DFT results

- NiTmP (P6_3/mmc, #194): r2SCAN meta-GGA small-sphere absorption in water over the 400–700 nm range 21 μm²/μm³, small-sphere absorption in water over the 700–1350 nm range 7.6 μm²/μm³
- Eu2Mg17 (P63/mmc): r2SCAN meta-GGA formation energy from the elements -0.1 eV per atom
- Li5PuSe4 (Immm): r2SCAN meta-GGA E above hull 39 meV/atom, crystal binding energy relative to isolated atoms 3.65 eV per atom, density 4.53 g/cm³, heat of formation with spin-orbit effects included -1.511 eV per atom
- SnGaSe2 (I4/mcm, #140): r2SCAN+rVV10 plasma frequency ωp 3.40 eV, Fermi velocity vF (rms) 6.28 ×10⁵ m/s, product of resistivity and mean free path 30.0 ×10⁻¹⁶ Ω m², minimum plasma frequency 2.46 eV, ħω_p (max) 4.75 eV, ρλ along the most favorable axis 19.5 ×10⁻¹⁶ Ω m²